Computed values

r2SCAN predicts that CdO (space group Fm-3m) (at 300 K) has a cubic forces at classical thermal displacements percent of harmonic of 22, a four phonon percent of heat carrying phonons scattering of 21 and a tunnelling percent of conductivity of 2.
r²SCAN+SOC gives holes in the valence band of Ag₂HgSnTe₃S (space group Cm) (remark: The undoped crystal's own electrons and holes change the coefficient by 10 μV/K or more up to 10¹⁸ per cm³ at 300 K, up to 10¹⁹ at 600 K and up to 10²⁰ at 900 K, and the second set's often at heavier doping and lower temperature too. Those values, of which some even have their sign reversed, hang on the gap, and on giving electrons and holes the same relaxation time. r2SCAN usually makes a gap too narrow. HSE06 gives these bands a gap of 0.43 eV) a Seebeck coefficient at 900 K (doping 1e+18 per cm³) of -95 μV/K, a Seebeck coefficient at 900 K (doping 1e+19 per cm³) of -29 μV/K, a Seebeck coefficient at 900 K (doping 1e+20 per cm³) of 236 μV/K and a Seebeck coefficient at 900 K (doping 1e+21 per cm³) of 133 μV/K.